According to DFT-PBE, TaNbV2O10 (Pm, #6) (at p = 5 GPa) (remark: doubtful) has an electron effective mass of 1.74 electron masses.

At the TPSS level, Zr3SnO8 (R-3) shows an electron effective mass of 0.86 electron masses.

According to DFT-PBE, Pb2SnZr3O9 (P-3m1, #164) (in the unit cell of Pb2SnTi3O9) has an electron effective mass of 0.24 electron masses.

At the PBE+D3(BJ) level, In4Se3S (P3m1, #156) shows an electron effective mass of 0.08 electron masses.